Simulation summary

4H-carborundum, Si antisite on the C site neighboring vanadium replacing Si, 4H polytype, charge 0, spin 1/2, on the quasi-cubic site of C and the quasi-cubic site of Si, about C1 symmetry, nucleus: Si with 4 C at 1.86 to 1.94 Å, 2.68 Å from the atom with the most spin by HSE06 (remark: the isotropic part lacks core polarization) -> isotropic HFCC of ²⁹Si -24.7 MHz, silicon-29 dipolar hyperfine coupling constant (A∥ − A_iso)/2 -0.93 MHz